Calculated properties

With r2SCAN+U and HSE06, we obtain for triclinic AlTiO₃ (P1) a maximum polar LO phonon wavenumber of 819 1/cm. With r2SCAN meta-GGA, we obtain for rhombohedral BiTa₃(PO₄)₆ (R3) a maximum polar LO phonon wavenumber of 1260 1/cm. With r2SCAN meta-GGA, we obtain for monoclinic RbVO₂(SO₄)·3H₂O (P2₁) a maximum polar LO phonon wavenumber of 3704 1/cm. Calculations on triclinic SmMn(SeO₃)₂Cl (P-1) with r2SCAN+U and HSE06 yield a maximum polar LO phonon wavenumber of 842 1/cm. With r2SCAN and r2SCAN+rVV10, we obtain for BaTe2 (I4/mcm) a maximum polar LO phonon wavenumber of 130 1/cm. With r2SCAN meta-GGA, we obtain for monoclinic Rb₃CuO₂ (P2₁/c) a maximum polar LO phonon wavenumber of 658 1/cm. With r2SCAN and r2SCAN+rVV10, we obtain for hexagonal RbMgCl₃ (rubidium magnesium chloride) (P6₃/mmc) a maximum polar LO phonon wavenumber of 355 1/cm. Calculations on rhombohedral KH₃F₄ (R-3c) with r2SCAN meta-GGA yield a maximum polar LO phonon wavenumber of 3011 1/cm. With r2SCAN meta-GGA, we obtain for tetragonal Ag₂CuAsS₄ (I-4) a maximum polar LO phonon wavenumber of 363 1/cm. With r2SCAN+U+rVV10 and HSE06, we obtain for monoclinic Mn₅TiO₁₂ (C2/m) a maximum polar LO phonon wavenumber of 728 1/cm. Calculations on orthorhombic BaNiO₂ (Cmcm) with r2SCAN+U yield a maximum polar LO phonon wavenumber of 628 1/cm. Calculations on rhombohedral MnIn₂TiO₆ (R3) with r2SCAN+U and HSE06 yield a maximum polar LO phonon wavenumber of 691 1/cm. With r2SCAN and HSE06, we obtain for trigonal Y₆FeSi₂S₁₄ (P3) a maximum polar LO phonon wavenumber of 578 1/cm. Calculations on monoclinic SrInF₅ (C2/c) with r2SCAN meta-GGA yield a maximum polar LO phonon wavenumber of 599 1/cm. Calculations on triclinic Sc₄Ti₃O₁₂ (P-1) with r2SCAN meta-GGA yield a maximum polar LO phonon wavenumber of 809 1/cm. With r2SCAN and HSE06, we obtain for cubic LaRuF₆ (Fm-3m) (remark: has imaginary modes) a maximum polar LO phonon wavenumber of 617 1/cm.